Relaxed structures from a DFT study of Pt on Ge's site in Ge4SeS3 (P-1)

They can include metastable forms and reference structures, such as a clean host or a free molecule. Learned potentials proposed many of the starting structures, and made any amorphous part.

A periodic cell (Ge71PtS54Se18, charge -2), relaxed in r2SCAN+rVV10:
144
Lattice="6.8548 8.5378 -10.6638 6.9353 8.5062 10.6651 10.3842 -8.4173 -10.6642" pbc="T T T"
Se 17.763 0.89 -18.588
Ge 14.614 1.124 -17.489
Ge 14.255 -0.943 -14.633
Ge 16.455 1.879 -14.623
Ge 13.081 4.755 -14.613
Ge 18.892 4.787 -14.636
Se 18.979 2.24 -14.478
S 16.628 -0.529 -14.373
Se 13.227 2.223 -14.402
S 15.455 5.111 -14.317
S 21.26 5.125 -14.303
S 13.783 -0.579 -12.264
S 10.284 2.26 -12.26
S 16.086 2.267 -12.251
S 12.578 5.073 -12.255
S 18.365 5.073 -12.266
S 11.493 -3.353 -12.22
Ge 11.387 -0.941 -11.96
Ge 10.177 4.679 -11.979
Ge 15.983 4.691 -11.968
Ge 13.707 1.83 -11.923
Ge 12.526 7.505 -11.929
Ge 18.276 7.49 -11.89
Pt 10.226 -7.131 -10.354
Ge 21.866 6.934 -9.453
Ge 12.708 -4.359 -9.448
Ge 15.115 -1.628 -9.389
Ge 8.183 3.865 -9.435
Ge 13.917 4.002 -9.397
Ge 19.679 4.008 -9.397
Ge 10.552 6.738 -9.42
Ge 18.569 9.628 -9.353
Ge 9.392 -1.739 -9.346
Ge 17.447 1.148 -9.32
Ge 11.647 1.154 -9.331
Ge 16.25 6.811 -9.325
S 10.359 -4.593 -9.153
S 8.157 6.276 -9.17
S 10.491 9.186 -9.184
S 21.615 9.282 -9.165
S 12.739 -1.953 -9.062
S 11.547 3.579 -9.059
S 17.313 3.558 -9.052
S 13.857 6.407 -9.051
S 19.515 6.4 -9.061
S 9.284 0.752 -9.034
S 15.066 0.776 -9.038
S 16.146 9.211 -9.045
S 5.213 6.384 -7.114
S 7.612 -4.988 -7.01
S 6.432 0.669 -6.992
S 12.19 0.766 -6.959
S 10.989 6.395 -7.02
S 16.742 6.374 -6.958
Se 13.198 9.254 -6.951
Ge 9.721 9.638 -6.955
Se 8.633 3.612 -6.937
Se 14.416 3.607 -6.904
Ge 7.549 6.947 -6.949
Se 18.977 9.269 -6.859
Ge 10.004 -4.611 -6.811
Se 9.812 -2.022 -6.847
Ge 6.579 -1.736 -6.706
Ge 12.322 -1.634 -6.677
Ge 8.806 1.067 -6.682
Ge 14.563 1.088 -6.665
Ge 5.399 3.995 -6.727
Ge 11.133 4.005 -6.694
Ge 16.92 3.976 -6.68
Ge 13.351 6.74 -6.69
Ge 19.113 6.742 -6.674
Ge 15.72 9.622 -6.692
Ge 7.343 4.632 -3.986
Ge 9.668 7.529 -3.988
Ge 15.418 7.541 -3.95
Ge 11.89 10.248 -3.991
Ge 17.642 10.346 -3.951
Ge 8.459 -1.015 -3.94
Ge 14.325 -1.001 -3.91
Ge 16.702 1.838 -3.945
Ge 5.104 1.899 -3.884
Ge 10.867 1.892 -3.945
Ge 13.105 4.622 -3.938
Ge 18.852 4.591 -3.9
Ge 14.21 13.199 -3.886
Se 9.844 5.012 -3.751
Se 14.404 10.62 -3.806
Se 5.175 -0.653 -3.726
Se 10.968 -0.636 -3.714
S 7.529 2.23 -3.73
Se 4.042 4.952 -3.703
Se 15.605 4.993 -3.703
S 12.04 7.855 -3.682
S 17.785 7.946 -3.655
S 13.255 2.226 -3.624
S 16.592 13.621 -3.644
S 18.962 2.255 -3.402
S 8.04 -0.584 -1.586
S 13.786 -0.604 -1.553
S 4.851 2.157 -1.553
S 10.367 2.211 -1.597
S 12.685 5.042 -1.581
S 6.964 5.059 -1.614
S 9.17 7.857 -1.614
S 14.941 7.877 -1.601
S 11.466 10.63 -1.623
S 13.805 13.299 -1.567
S 16.058 2.282 -1.527
S 2.349 -0.693 -1.442
Ge 7.921 1.853 -1.355
Ge 6.789 7.454 -1.351
Ge 10.31 4.606 -1.254
Ge 12.574 7.463 -1.316
Ge 9.1 10.263 -1.319
Ge 14.831 10.334 -1.305
Ge 11.472 13.058 -1.284
Ge 13.626 1.807 -1.238
Ge 4.612 4.485 -1.221
Ge 16.057 4.755 -1.19
Ge 2.047 1.662 -0.798
Ge 13.786 16.093 -0.778
Ge 5.993 1.115 1.198
Ge 8.251 3.929 1.318
Ge 14.034 3.921 1.331
Ge 10.504 6.783 1.277
Ge 12.833 9.578 1.322
S 5.873 3.53 1.592
S 11.639 3.518 1.609
S 8.133 6.349 1.623
S 13.937 6.35 1.603
S 10.441 9.197 1.621
S 12.726 11.991 1.583
S 2.927 3.509 3.555
S 8.764 3.499 3.67
S 7.587 9.155 3.71
Se 5.213 6.357 3.766
Se 10.996 6.381 3.751
Se 9.82 12.044 3.754
Ge 5.294 3.809 3.95
Ge 11.137 3.848 3.969
Ge 7.722 6.743 3.998
Ge 9.97 9.515 3.997
Ge 9.557 7.517 6.844
Se 6.394 7.798 7.196

A periodic cell (Ge71PtS54Se18, charge -1, atomic moments summing to 0.7 μB), relaxed in r2SCAN+rVV10:
144
Lattice="6.8548 8.5378 -10.6638 6.9353 8.5062 10.6651 10.3842 -8.4173 -10.6642" pbc="T T T"
Se 17.765 0.886 -18.549
Ge 14.645 1.13 -17.51
Ge 14.253 -0.927 -14.631
Ge 16.467 1.875 -14.629
Ge 13.08 4.753 -14.625
Ge 18.883 4.785 -14.637
S 16.629 -0.533 -14.369
Se 13.231 2.222 -14.416
S 15.453 5.109 -14.33
S 21.251 5.13 -14.3
S 13.776 -0.573 -12.266
S 10.299 2.239 -12.265
S 16.087 2.271 -12.26
S 12.588 5.064 -12.259
S 18.36 5.069 -12.269
S 11.472 -3.341 -12.216
Ge 11.379 -0.926 -11.967
Ge 10.193 4.656 -11.977
Ge 15.978 4.691 -11.979
Ge 13.71 1.838 -11.936
Ge 12.537 7.488 -11.921
Ge 18.259 7.484 -11.902
Pt 10.209 -7.128 -10.291
Ge 12.713 -4.392 -9.461
Ge 21.904 6.917 -9.457
Ge 9.37 -1.711 -9.359
Ge 15.124 -1.636 -9.393
Ge 8.181 3.858 -9.436
Ge 13.925 3.994 -9.4
Ge 19.692 3.999 -9.404
Ge 10.564 6.72 -9.407
Ge 11.649 1.149 -9.335
Ge 17.442 1.158 -9.322
Ge 16.249 6.818 -9.334
S 10.373 -4.631 -9.18
S 8.159 6.274 -9.175
S 10.485 9.176 -9.19
S 21.69 9.28 -9.215
S 12.745 -1.997 -9.082
S 11.55 3.571 -9.059
S 17.318 3.573 -9.061
S 13.861 6.408 -9.055
S 19.564 6.405 -9.08
S 16.139 9.229 -9.05
S 9.277 0.752 -9.036
S 15.058 0.772 -9.048
S 5.214 6.378 -7.122
S 7.612 -4.992 -7.027
S 6.415 0.68 -6.984
S 12.195 0.742 -6.972
S 10.995 6.382 -7.016
S 16.764 6.381 -6.973
Ge 7.553 6.931 -6.952
Ge 9.736 9.633 -6.962
Se 9.811 -2.042 -6.87
Se 8.627 3.611 -6.931
Se 14.41 3.607 -6.907
Se 13.2 9.258 -6.946
Se 19.017 9.277 -6.901
Ge 10.001 -4.62 -6.827
Ge 6.562 -1.723 -6.7
Ge 12.322 -1.662 -6.696
Ge 8.788 1.07 -6.682
Ge 14.567 1.081 -6.677
Ge 5.392 3.984 -6.728
Ge 11.133 3.988 -6.694
Ge 16.921 3.979 -6.691
Ge 13.361 6.739 -6.693
Ge 19.136 6.754 -6.695
Ge 15.715 9.637 -6.688
Ge 8.459 -1.021 -3.957
Ge 10.846 1.887 -3.952
Ge 9.66 7.534 -3.974
Ge 15.423 7.545 -3.954
Ge 11.883 10.266 -3.969
Ge 17.647 10.343 -3.966
Ge 14.306 -0.999 -3.907
Ge 16.687 1.841 -3.871
Ge 5.023 1.897 -3.857
Ge 7.296 4.637 -3.948
Ge 13.081 4.632 -3.93
Ge 18.832 4.606 -3.876
Ge 14.209 13.219 -3.875
Se 8.604 10.659 -3.807
Se 14.394 10.653 -3.774
Se 5.176 -0.645 -3.716
Se 10.97 -0.639 -3.728
S 7.433 2.235 -3.682
Se 4.018 4.963 -3.697
Se 9.813 5.008 -3.735
Se 15.584 5.004 -3.686
S 12.037 7.866 -3.664
S 17.793 7.941 -3.667
S 13.226 2.233 -3.618
S 16.595 13.607 -3.643
S 18.948 2.261 -3.326
S 8.05 -0.598 -1.593
S 13.766 -0.596 -1.561
S 10.339 2.206 -1.595
S 12.661 5.048 -1.575
S 6.912 5.051 -1.583
S 9.158 7.854 -1.604
S 14.939 7.875 -1.6
S 11.465 10.66 -1.606
S 2.363 -0.723 -1.468
S 4.67 2.171 -1.503
S 16.048 2.286 -1.492
S 13.789 13.384 -1.538
Ge 7.928 1.83 -1.326
Ge 6.771 7.461 -1.339
Ge 12.559 7.473 -1.299
Ge 9.095 10.266 -1.309
Ge 14.85 10.315 -1.28
Ge 11.444 13.088 -1.276
Ge 13.602 1.808 -1.233
Ge 4.544 4.537 -1.205
Ge 10.282 4.616 -1.24
Ge 16.037 4.774 -1.172
Ge 2.061 1.598 -0.848
Ge 13.798 16.064 -0.798
Ge 5.99 1.118 1.201
Ge 11.679 1.115 1.281
Ge 8.242 3.938 1.323
Ge 14.01 3.944 1.32
Ge 10.497 6.783 1.274
Ge 12.823 9.585 1.325
S 5.864 3.531 1.594
S 11.617 3.537 1.611
S 8.125 6.359 1.619
S 13.917 6.367 1.606
S 10.431 9.195 1.615
S 12.724 12 1.586
S 2.923 3.502 3.536
S 8.742 3.508 3.679
S 7.58 9.158 3.708
Se 5.204 6.362 3.768
Se 10.982 6.392 3.754
Se 9.81 12.05 3.756
Ge 5.292 3.817 3.945
Ge 11.116 3.861 3.974
Ge 7.714 6.746 3.991
Ge 9.962 9.52 3.983
Ge 9.579 7.491 6.803
Se 6.377 7.809 7.228

A periodic cell (Ge71PtS54Se18, charge +1, atomic moments summing to 0.8 μB), relaxed in r2SCAN+rVV10:
144
Lattice="6.8548 8.5378 -10.6638 6.9353 8.5062 10.6651 10.3842 -8.4173 -10.6642" pbc="T T T"
Se 17.805 0.86 -18.505
Ge 14.693 1.146 -17.51
Ge 14.269 -0.907 -14.629
Ge 16.49 1.865 -14.622
Ge 13.107 4.738 -14.639
Ge 18.876 4.776 -14.631
S 16.645 -0.541 -14.356
Se 13.251 2.212 -14.427
S 15.478 5.093 -14.341
S 21.251 5.148 -14.289
S 13.796 -0.574 -12.266
S 10.329 2.217 -12.265
S 16.097 2.266 -12.262
S 12.626 5.044 -12.265
S 18.373 5.065 -12.267
S 11.49 -3.341 -12.219
Ge 11.403 -0.919 -11.972
Ge 10.245 4.628 -11.964
Ge 15.986 4.683 -11.982
Ge 13.721 1.84 -11.937
Ge 12.579 7.455 -11.9
Ge 18.259 7.475 -11.906
Pt 10.233 -7.106 -10.208
Ge 12.788 -4.447 -9.466
Ge 21.978 6.88 -9.466
Ge 9.333 -1.668 -9.405
Ge 15.143 -1.647 -9.394
Ge 8.195 3.847 -9.428
Ge 13.95 3.983 -9.399
Ge 19.718 3.988 -9.41
Ge 10.609 6.698 -9.385
S 10.414 -4.782 -9.252
Ge 11.671 1.136 -9.344
Ge 17.454 1.155 -9.326
Ge 16.276 6.807 -9.337
S 21.826 9.285 -9.267
S 8.185 6.269 -9.196
S 10.512 9.158 -9.194
S 12.756 -2.064 -9.102
S 15.065 0.76 -9.055
S 11.568 3.554 -9.062
S 17.343 3.576 -9.066
S 13.889 6.403 -9.057
S 19.643 6.415 -9.103
S 16.158 9.229 -9.054
S 9.28 0.746 -9.043
S 5.241 6.373 -7.137
S 7.63 -4.992 -7.047
S 6.412 0.694 -6.977
S 12.205 0.707 -6.987
S 11.023 6.365 -7.008
S 16.818 6.38 -6.984
Ge 7.589 6.887 -6.977
Se 19.093 9.267 -6.96
Ge 9.795 9.614 -6.973
Se 9.847 -2.122 -6.943
Se 8.643 3.585 -6.924
Se 14.427 3.602 -6.909
Se 13.237 9.255 -6.926
Ge 10.014 -4.676 -6.84
Ge 6.563 -1.709 -6.692
Ge 12.346 -1.702 -6.721
Ge 8.786 1.054 -6.674
Ge 14.577 1.071 -6.69
Ge 5.407 3.967 -6.737
Ge 11.158 3.963 -6.695
Ge 16.944 3.975 -6.702
Ge 13.394 6.726 -6.691
Ge 19.197 6.745 -6.718
Ge 15.748 9.646 -6.686
Ge 8.485 -1.04 -3.968
Ge 10.863 1.879 -3.957
Ge 9.659 7.539 -3.962
Ge 15.444 7.543 -3.96
Ge 17.673 10.323 -3.972
Ge 14.274 -0.988 -3.901
Ge 4.971 1.871 -3.874
Ge 7.264 4.643 -3.925
Ge 13.073 4.644 -3.923
Ge 18.835 4.643 -3.875
Ge 11.878 10.309 -3.946
Ge 14.231 13.274 -3.882
Ge 16.672 1.869 -3.819
Se 8.624 10.653 -3.794
Se 5.205 -0.655 -3.71
Se 10.994 -0.65 -3.738
Se 4.017 4.971 -3.691
Se 9.788 5.002 -3.721
Se 15.581 5.013 -3.666
S 12.037 7.903 -3.653
S 17.817 7.921 -3.673
Se 14.382 10.735 -3.715
S 7.351 2.241 -3.627
S 13.233 2.244 -3.6
S 16.619 13.576 -3.644
S 18.952 2.264 -3.327
S 8.081 -0.625 -1.597
S 13.771 -0.596 -1.56
S 10.337 2.201 -1.6
S 6.869 5.037 -1.56
S 12.651 5.065 -1.573
S 9.168 7.856 -1.595
S 14.946 7.889 -1.602
S 11.477 10.721 -1.585
S 2.389 -0.74 -1.526
S 4.494 2.163 -1.458
S 16.071 2.288 -1.463
S 13.776 13.574 -1.479
Ge 7.955 1.795 -1.288
Ge 6.778 7.467 -1.32
Ge 12.551 7.492 -1.299
Ge 9.096 10.275 -1.289
Ge 11.381 13.141 -1.263
Ge 13.597 1.802 -1.215
Ge 4.49 4.606 -1.194
Ge 10.274 4.624 -1.237
Ge 14.885 10.3 -1.236
Ge 16.056 4.795 -1.149
Ge 2.15 1.569 -0.998
Ge 13.873 16.008 -0.93
Ge 6.021 1.107 1.231
Ge 11.668 1.14 1.243
Ge 8.251 3.936 1.318
Ge 13.993 3.971 1.301
Ge 10.503 6.784 1.264
Ge 12.83 9.582 1.324
S 5.872 3.521 1.59
S 11.61 3.553 1.606
S 8.131 6.357 1.601
S 13.897 6.389 1.603
S 10.438 9.197 1.6
S 12.739 12.001 1.585
S 2.947 3.483 3.528
S 8.747 3.511 3.679
S 7.594 9.148 3.704
Se 9.826 12.043 3.748
Se 5.22 6.36 3.764
Se 10.989 6.39 3.754
Ge 5.324 3.816 3.937
Ge 11.12 3.86 3.978
Ge 7.735 6.738 3.965
Ge 9.976 9.509 3.962
Ge 9.647 7.432 6.706
Se 6.372 7.831 7.244

A periodic cell (Ge71PtS54Se18, charge -4), relaxed in r2SCAN+rVV10:
144
Lattice="6.8548 8.5378 -10.6638 6.9353 8.5062 10.6651 10.3842 -8.4173 -10.6642" pbc="T T T"
Ge 14.562 1.142 -17.473
Ge 16.493 1.825 -14.708
Ge 14.244 -0.966 -14.627
Ge 13.034 4.77 -14.598
Ge 18.892 4.783 -14.629
Se 13.193 2.228 -14.394
S 16.621 -0.569 -14.332
S 15.41 5.134 -14.322
S 21.26 5.11 -14.32
S 11.461 -3.432 -12.297
S 13.74 -0.615 -12.265
S 10.242 2.276 -12.263
S 16.072 2.269 -12.309
S 12.515 5.097 -12.25
S 18.357 5.109 -12.271
Ge 11.335 -1.042 -11.988
Ge 10.098 4.713 -11.99
Ge 15.971 4.691 -11.986
Ge 13.703 1.805 -11.934
Ge 18.332 7.543 -11.942
Pt 10.543 -7.275 -9.646
Ge 8.109 3.925 -9.483
Ge 13.895 3.999 -9.455
Ge 9.334 -1.722 -9.412
Ge 15.074 -1.662 -9.432
Ge 11.625 1.135 -9.38
Ge 17.421 1.157 -9.373
Ge 19.679 4.048 -9.448
Ge 10.478 6.78 -9.45
Ge 16.245 6.83 -9.379
Ge 21.947 6.964 -9.37
Ge 12.674 -4.47 -9.327
S 10.35 -4.781 -9.098
S 12.695 -2.032 -9.068
S 9.251 0.732 -9.102
S 15.033 0.752 -9.094
S 11.53 3.56 -9.086
S 17.308 3.583 -9.097
S 8.075 6.324 -9.084
S 13.851 6.404 -9.087
S 19.563 6.449 -9.091
S 10.43 9.224 -9.075
S 16.152 9.233 -9.09
S 21.77 9.308 -9.123
S 7.564 -4.971 -7.014
S 6.398 0.672 -7.02
S 12.146 0.753 -7.014
Se 8.617 3.575 -6.981
Se 14.399 3.598 -6.967
S 5.211 6.394 -6.993
S 10.971 6.383 -7.046
S 16.736 6.398 -7.02
Se 7.435 9.231 -7.008
Se 13.23 9.255 -6.967
Se 9.759 -2.026 -6.905
Se 15.5 -2.045 -6.918
Se 20.164 3.677 -6.946
Se 18.949 9.298 -6.903
Ge 9.945 -4.585 -6.775
Ge 6.532 -1.732 -6.739
Ge 12.268 -1.641 -6.69
Ge 8.78 1.043 -6.74
Ge 14.532 1.078 -6.707
Ge 5.354 3.997 -6.701
Ge 11.107 3.986 -6.722
Ge 16.899 3.991 -6.706
Ge 13.339 6.735 -6.723
Ge 7.57 6.79 -6.652
Ge 19.102 6.77 -6.708
Ge 15.75 9.629 -6.731
Ge 9.858 9.609 -6.647
Ge 16.665 1.854 -4.166
Ge 14.349 -1.017 -3.998
Ge 10.789 1.913 -3.985
Ge 7.321 4.615 -4.005
Ge 13.07 4.634 -4.02
Ge 18.83 4.567 -4.01
Ge 9.625 7.547 -3.97
Ge 15.384 7.584 -3.985
Ge 11.872 10.271 -3.978
Ge 8.406 -0.99 -3.944
Ge 5.114 1.886 -3.917
Ge 17.611 10.362 -3.942
Ge 14.178 13.199 -3.875
Se 5.138 -0.658 -3.758
Se 10.923 -0.62 -3.751
S 7.549 2.215 -3.783
S 13.172 2.24 -3.756
Se 9.815 5.03 -3.775
Se 15.568 5.049 -3.816
Se 14.389 10.614 -3.827
S 18.936 2.26 -3.679
Se 4.029 4.932 -3.736
S 11.995 7.874 -3.7
S 17.754 7.96 -3.675
Se 8.607 10.66 -3.736
S 16.545 13.65 -3.651
S 16.036 2.259 -1.797
S 8 -0.566 -1.601
S 13.837 -0.582 -1.638
S 4.915 2.132 -1.598
S 10.364 2.222 -1.63
S 6.94 5.046 -1.622
S 12.677 5.035 -1.642
S 9.14 7.861 -1.592
S 14.901 7.869 -1.63
S 11.448 10.635 -1.597
S 13.798 13.269 -1.577
Ge 7.867 1.878 -1.387
Ge 13.727 1.86 -1.396
Ge 5.602 -0.998 -1.293
S 2.408 -0.749 -1.316
Ge 4.581 4.428 -1.259
Ge 10.309 4.597 -1.275
Ge 16.011 4.609 -1.333
Ge 6.766 7.429 -1.309
Ge 12.55 7.447 -1.333
Ge 14.782 10.36 -1.323
Ge 11.487 13.088 -1.293
Ge 9.092 10.269 -1.25
Ge 2.041 1.559 -0.361
Ge 13.903 16.227 -0.327
Ge 5.933 1.135 1.201
Ge 11.714 1.112 1.253
Ge 14.023 3.92 1.294
Ge 8.208 4.002 1.308
Ge 10.414 6.808 1.27
Ge 12.759 9.606 1.302
S 5.823 3.544 1.602
S 11.624 3.534 1.564
S 13.884 6.354 1.564
S 10.381 9.223 1.648
S 12.669 12.028 1.589
S 8.076 6.376 1.695
S 8.758 3.498 3.648
S 2.912 3.474 3.694
Se 10.961 6.397 3.73
S 7.493 9.236 3.669
Ge 11.122 3.868 3.93
Ge 5.285 3.834 3.972
Ge 9.867 9.577 4.049
Ge 7.558 6.871 4.225
Se 6.419 7.78 6.921
Ge 9.467 7.579 6.993

A periodic cell (Ge31PtS24Se8), relaxed in r2SCAN+rVV10 with forces of up to 0.12 eV/Å left:
64
Lattice="2.3529 -11.3034 -0.0003 -11.5463 -0.0593 -0.0006 -3.515 2.8268 -10.6645" pbc="T T T"
Pt -1.399 -7.125 -10.186
Ge -10.357 -4.589 -9.463
Ge -5.739 1.082 -9.458
Ge -6.705 -7.473 -9.431
Ge -4.474 -4.639 -9.356
Ge -13.727 -1.919 -9.414
Ge -7.958 -1.841 -9.412
Ge -11.348 0.921 -9.375
S -9.089 -7.938 -9.173
S -3.617 -7.882 -9.202
S -12.701 -4.854 -9.224
S -13.769 0.521 -9.182
S -6.85 -5.059 -9.071
S -10.341 -2.217 -9.092
S -4.57 -2.225 -9.076
S -8.068 0.573 -9.1
Se -0.666 -7.68 -7.834
S -9.77 -5.069 -7.138
S -5.14 0.643 -7.127
Ge -9.819 -7.471 -6.96
S -3.929 -5.06 -7.028
S -10.879 0.575 -6.99
Ge -2.807 1.229 -6.97
Se -6.302 -7.848 -6.917
Se -7.482 -2.195 -6.917
Se -1.715 -2.105 -6.905
Ge -3.739 -7.473 -6.808
Ge -1.544 -4.684 -6.811
Ge -7.396 -4.742 -6.73
Ge -10.745 -1.829 -6.705
Ge -4.956 -1.757 -6.731
Ge -8.495 0.938 -6.724
Ge -4.223 -9.477 -3.871
Ge -7.726 -6.848 -3.882
Ge -1.979 -6.686 -3.897
Ge -11.148 -3.862 -3.885
Ge -5.327 -3.86 -3.946
Ge -8.904 -1.1 -3.928
Ge -3.049 -1.04 -3.93
Ge -9.835 -9.578 -3.835
Se -6.376 -0.716 -3.75
Se -10.997 -6.42 -3.714
Se -5.213 -6.4 -3.701
S -8.757 -3.513 -3.659
S -1.824 -9.086 -3.627
S -2.951 -3.45 -3.635
Se -12.117 -0.729 -3.435
S -7.564 -9.193 -3.307
S -8.126 -6.291 -1.568
S -5.821 -3.508 -1.599
S -3.55 -0.633 -1.592
S -4.618 -9.173 -1.492
S 1.087 -9.095 -1.467
S -2.339 -6.289 -1.54
S -0.043 -3.502 -1.506
S -9.149 -0.789 -1.515
Ge -1.383 -9.539 -1.256
Ge -8.216 -3.874 -1.31
Ge -2.421 -3.853 -1.266
Ge -5.907 -1.094 -1.267
Ge -4.716 -6.772 -1.195
Ge -10.502 -6.653 -1.204
Ge -7.063 -9.763 -0.884
Ge -11.48 -1.049 -0.882

A periodic cell (Ge31PtS24Se8, charge -2), relaxed in r2SCAN+rVV10 with forces of up to 0.14 eV/Å left:
64
Lattice="2.3529 -11.3034 -0.0003 -11.5463 -0.0593 -0.0006 -3.515 2.8268 -10.6645" pbc="T T T"
Pt -1.503 -7.021 -10.631
Ge -6.779 -7.495 -9.357
Ge -10.317 -4.622 -9.391
Ge -7.985 -1.793 -9.406
Ge -5.639 1.059 -9.358
Ge -4.429 -4.667 -9.333
Ge -13.699 -1.82 -9.35
Ge -11.427 1.01 -9.292
S -3.394 -7.901 -9.158
S -12.634 -4.978 -9.172
S -8.039 0.613 -9.051
S -9.144 -7.896 -8.99
S -6.826 -5.059 -9.031
S -10.355 -2.202 -9.049
S -4.544 -2.235 -9.046
S -13.787 0.599 -8.991
Se -0.521 -7.781 -6.988
S -3.859 -5.096 -7.015
S -9.729 -5.035 -7.031
S -5.128 0.618 -6.999
Se -6.23 -7.844 -6.878
Se -7.464 -2.179 -6.911
Se -1.692 -2.144 -6.867
S -10.859 0.599 -6.926
Ge -3.648 -7.511 -6.821
Ge -1.464 -4.728 -6.824
Ge -7.368 -4.705 -6.689
Ge -10.731 -1.808 -6.667
Ge -4.95 -1.773 -6.695
Ge -8.466 0.949 -6.68
Ge -9.64 -7.445 -6.629
Ge -2.757 1.082 -6.613
Ge -9.851 -9.572 -4.08
Ge -1.883 -6.792 -4.128
Ge -4.254 -9.496 -3.883
Ge -7.701 -6.76 -3.882
Ge -11.136 -3.85 -3.912
Ge -5.284 -3.88 -3.898
Ge -8.935 -1.068 -3.874
Ge -3.09 -1.097 -3.912
Se -10.929 -6.407 -3.805
S -1.834 -9.184 -3.745
Se -5.173 -6.403 -3.674
Se -6.411 -0.729 -3.713
S -8.742 -3.476 -3.65
S -2.923 -3.497 -3.592
Se -12.161 -0.717 -3.51
S -7.594 -9.138 -3.423
S 0.939 -8.977 -1.768
S -2.253 -6.368 -1.647
S -8.148 -6.258 -1.553
S 0.026 -3.605 -1.563
S -5.812 -3.5 -1.558
S -3.565 -0.619 -1.578
S -4.55 -9.189 -1.533
S -9.247 -0.704 -1.502
Ge -1.427 -9.483 -1.375
Ge 0.971 -6.52 -1.308
Ge -8.224 -3.849 -1.296
Ge -4.598 -6.826 -1.196
Ge -2.302 -3.973 -1.245
Ge -5.912 -1.075 -1.225
Ge -7.285 -9.657 -0.979
Ge -0.103 -0.799 -0.933

A periodic cell (Ge31PtS24Se8, charge -2), relaxed in r2SCAN+rVV10 with forces of up to 0.11 eV/Å left:
64
Lattice="2.3529 -11.3034 -0.0003 -11.5463 -0.0593 -0.0006 -3.515 2.8268 -10.6645" pbc="T T T"
Pt -1.492 -7.045 -10.609
Ge -6.758 -7.513 -9.373
Ge -10.341 -4.609 -9.413
Ge -13.695 -1.856 -9.365
Ge -8.009 -1.797 -9.426
Ge -5.678 1.067 -9.396
Ge -4.435 -4.674 -9.341
Ge -11.412 0.989 -9.308
S -3.451 -7.898 -9.164
S -12.662 -4.953 -9.182
S -6.829 -5.075 -9.054
S -10.377 -2.191 -9.06
S -4.549 -2.242 -9.071
S -8.073 0.608 -9.071
S -9.113 -7.914 -9.02
S -13.777 0.561 -9.03
Se -0.515 -7.791 -7.269
S -9.747 -5.041 -7.063
S -3.874 -5.097 -7.024
S -5.143 0.62 -7.046
Se -6.241 -7.85 -6.891
Se -7.483 -2.185 -6.934
Se -1.711 -2.138 -6.872
S -10.878 0.594 -6.931
Ge -3.657 -7.512 -6.817
Ge -1.477 -4.731 -6.826
Ge -9.69 -7.452 -6.679
Ge -7.386 -4.716 -6.718
Ge -10.754 -1.812 -6.67
Ge -4.964 -1.77 -6.727
Ge -8.485 0.944 -6.695
Ge -2.773 1.108 -6.683
Ge -9.855 -9.576 -4.079
Ge -1.956 -6.734 -4.047
Ge -4.255 -9.496 -3.91
Ge -7.716 -6.785 -3.902
Ge -11.154 -3.856 -3.928
Ge -5.31 -3.88 -3.921
Ge -8.945 -1.077 -3.886
Ge -3.095 -1.083 -3.939
S -1.84 -9.139 -3.778
Se -10.971 -6.419 -3.837
Se -5.187 -6.408 -3.695
S -8.76 -3.487 -3.664
Se -6.416 -0.733 -3.741
S -2.945 -3.487 -3.614
Se -12.167 -0.723 -3.518
S -7.602 -9.151 -3.418
S 0.949 -8.997 -1.755
S -4.532 -9.2 -1.558
S -2.277 -6.361 -1.625
S -8.16 -6.271 -1.578
S 0 -3.6 -1.579
S -5.828 -3.507 -1.579
S -3.576 -0.61 -1.603
S -9.244 -0.717 -1.514
Ge -1.44 -9.48 -1.397
Ge 0.969 -6.544 -1.33
Ge -8.239 -3.857 -1.309
Ge -2.327 -3.949 -1.267
Ge -5.924 -1.074 -1.255
Ge -4.633 -6.846 -1.211
Ge -7.284 -9.67 -0.958
Ge -0.092 -0.817 -0.935

A periodic cell (Ge31PtS24Se8, charge -1, atomic moments summing to 0.7 μB), relaxed in r2SCAN+rVV10 with forces of up to 0.12 eV/Å left:
64
Lattice="2.3529 -11.3034 -0.0003 -11.5463 -0.0593 -0.0006 -3.515 2.8268 -10.6645" pbc="T T T"
Pt -3.607 2.444 -9.467
Ge -6.782 -7.435 -9.411
Ge -10.481 -4.547 -9.423
Ge -13.7 -2.036 -9.369
Ge -8.117 -1.695 -9.418
Ge -4.484 -4.678 -9.328
Ge -11.324 1.016 -9.258
Ge -5.695 0.955 -9.329
S -3.428 -7.906 -9.234
S -9.123 -7.873 -9.096
S -6.899 -5.022 -9.085
S -12.809 -4.792 -9.125
S -4.554 -2.274 -9.058
S -10.448 -2.134 -9.028
S -8.26 0.672 -9.024
S -13.714 0.641 -8.92
Se -0.575 -7.77 -7.201
S -9.826 -5.015 -7.08
S -3.959 -5.085 -6.996
Se -6.247 -7.79 -6.934
Ge -3.691 -7.499 -6.853
Se -7.529 -2.148 -6.947
S -5.18 0.564 -6.948
S -10.942 0.676 -6.883
Ge -9.659 -7.407 -6.779
Ge -7.465 -4.673 -6.753
Ge -1.581 -4.627 -6.787
Se -1.789 -2.037 -6.847
Ge -5.006 -1.825 -6.689
Ge -8.552 1.001 -6.661
Ge -10.823 -1.735 -6.624
Ge -2.803 1.079 -6.539
Ge -9.916 -9.48 -3.979
Ge -4.139 -9.499 -3.983
Ge -7.686 -6.753 -3.966
Ge -1.946 -6.718 -3.969
Ge -5.315 -3.862 -3.962
Ge -8.846 -1.102 -3.961
Ge -11.129 -3.82 -3.898
Ge -3.109 -1.072 -3.947
S -1.769 -9.116 -3.672
Se -10.981 -6.353 -3.736
Se -5.182 -6.38 -3.726
S -8.738 -3.501 -3.651
S -2.943 -3.483 -3.653
Se -12.156 -0.689 -3.725
Se -6.341 -0.721 -3.715
S -7.53 -9.142 -3.628
S -4.645 -9.155 -1.596
S 1.166 -9.101 -1.612
S -8.095 -6.31 -1.59
S -2.316 -6.295 -1.594
S -5.799 -3.499 -1.585
S -9.22 -0.697 -1.591
S -3.445 -0.668 -1.573
S -0.043 -3.409 -1.507
Ge -1.193 -9.544 -1.271
Ge -8.2 -3.884 -1.288
Ge -2.45 -3.867 -1.272
Ge -7.021 -9.572 -1.248
Ge -10.467 -6.758 -1.247
Ge -4.689 -6.741 -1.221
Ge -11.567 -1.057 -1.186
Ge -5.835 -1.077 -1.213
